DFT results

Ga₂S₄Se (space group I4/m, No. 87)
functional: DFT-LDA
remark: doubtful: it includes the strain energy of another functional's geometry
formation energy referenced to the I4/m phases of Ga₂Se₅ and Ga₂S₅: -42.47 meV atom⁻¹

Ga2Se3S2 (space group Cm)
functional: SCAN
remark: doubtful: it includes the strain energy of another functional's geometry
formation energy referenced to the I4/m phases of Ga₂Se₅ and Ga₂S₅: -36.57 meV atom⁻¹

Ga₂S₃Se₂ (space group Cm, No. 8)
functional: DFT-LDA
remark: doubtful: it includes the strain energy of another functional's geometry
formation energy referenced to the I4/m phases of Ga₂Se₅ and Ga₂S₅: -16.65 meV atom⁻¹